Computed values

alpha-quartz silica, Ga_Si-Liᵢ pair, net charge 0 e
functional: r²SCAN
⟨q_Bader⟩ over 2 Si atoms at 3.7 Å from the defect centre: 3.25 e
net Bader charge of one silicon atom located 3.9 Å from the centre of the defect: 3.25 e
net Bader charge of one silicon atom located 4.0 Å from the centre of the defect: 3.26 e

4H-silicon carbide, Al_Si-B_C pair, 4H phase, charge state 0, on the C site coordinated by 4 Si at 1.89 Å and the Si site coordinated by 4 C at 1.89 to 1.90 Å
functional: r²SCAN
⟨q_Bader⟩ over 2 Si atoms at 3.9 Å from the defect centre: 2.71 e

clean β-Si₃N₄(0001) slab, surface Si atom (bonded to 3 N, and to O of the adsorbate; 0.3 Å below the adsorbate-free surface's top heavy atom; one of 3 alike) beside intact adsorbed W(CO)6, 0.67 nm⁻² coverage
functional: r2SCAN on r2SCAN+rVV10 geometries
remark: the surface is metastable, as it has a lower form
ground-state Bader charge of Si: 3.11 e
atoms-in-molecules (AIM) charge on Si with the core vacancy present and its charge counted: 3.10 e